We ran r2SCAN+rVV10//rev-vdW-DF2 on the elementary step CH$_{3}$CH$_{2}$C* + * → CH$_{3}$CHC* + H* on Rh(100) (remark: not checked against measurements) and found that its energy of reaction with all species adsorbed separately is -0.04 eV.